First-principles data

trigonal AlNO₄ (space group P3₁21, #152) (+4.5% shear, axes [0001] and [11̄00]) was studied in r2SCAN, where its energy relative to the unstrained cell equals 2.996 meV/atom and its shear stress equals 2.135 GPa.

Within rigid-ion Morse (force field), BaCu2O2 (space group I41/amd) (-4.5% biaxial strain in the (100) plane, other dimensions held) is found to have an energy relative to the unstrained cell of 39.52 meV/atom and a mean in-plane stress, positive in tension of -10.12 GPa.